First-principles data

When Cu₂Na₄S₃ (#8) is calculated with r²SCAN, the E_form is -0.9 eV/atom.